First-principles data

compound	space group	case	method	remark	result
α-quartz GeO₂	-	Ti on the Ge site, charge +1, spin 1/2, about C1 symmetry, nucleus: Ti with 4 O at 1.76 to 1.99 Å, part of the defect, 1.99 Å from the atom with the most spin	DD-PBE0 on HSE06 geometries	transition-metal guests' couplings missed their lab check; a lower, rearranged state exists; much of the isotropic part may be the PAW potential's error; the orbital term is left out, and may be large	⁴⁷Ti isotropic hyperfine coupling constant 7.32 MHz
rutile TiO2	P42/mnm	Ga on Ti's site next to a vacancy of O, charge +2, spin 1/2, about C1 symmetry, nucleus: Ti with 6 O at 1.87 to 2.14 Å, 2.14 Å from the atom with the most spin	DD-PBE0 on HSE06 geometries	-	⁴⁷Ti isotropic hyperfine coupling constant 2.61 MHz; ⁴⁷Ti anisotropic hyperfine coupling b (A∥ = a + 2b) -0.17 MHz; quadrupole coupling constant eQV_zz/h for titanium-47 -21.2 MHz; site spin magnetisation (Voronoi-cell integration) -0.021 electrons
4H-CSi	P6₃mc	antisite Si on the C sublattice neighboring Ti on the Si site, 4H polytype, charge -1, spin 1/2, on the quasi-cubic site of C and the quasi-cubic site of Si, about Cs symmetry, nucleus: Ti with 4 C at 1.98 to 2.36 Å and 3 Si at 2.35 to 2.64 Å, part of the defect and with the most spin	DD-PBE0 on HSE06 geometries	transition-metal guests' couplings missed their lab check; much of the isotropic part may be the PAW potential's error; the orbital term is left out, and may be large	⁴⁷Ti isotropic hyperfine coupling constant 18.4 MHz
2H-AlN	-	Ti on the Al site neighboring Zr on the Al site, charge 0, spin 1, about Cs symmetry, nucleus: Ti with 4 N at 1.99 to 2.10 Å, part of the defect and with the most spin	r²SCAN on HSE06 geometries	transition-metal guests' couplings missed their lab check; the ground state is unsure; much of the isotropic part may be the PAW potential's error; the orbital term is left out, and may be large; in a test radical the isotropic part was over 25% off the all-electron value	⁴⁷Ti isotropic hyperfine coupling constant 6.54 MHz